Task: estimate the r²SCAN result for a Ga atom (neighbours O at 1.82, 1.82, 1.85 and 1.90 Å; nearest metal Zn at 3.25 Å; 3.27 Å from the defect) at interstitial H (charge +1; as a hydroxyl; nearest metals Ga at 2.5 Å, Ga at 2.7 Å, In at 2.8 Å, Ga at 3.3 Å and Ga at 3.9 Å) in underdense amorphous InGaZnO4 of density 4.75 g/cm³ (remark: such values missed their lab check; a learned potential made the glass; includes a lasting rearrangement of the glass).
Answer: nuclear quadrupole coupling constant C_Q of ⁷¹Ga 13.2 MHz and electric-field-gradient (EFG) asymmetry η 0.66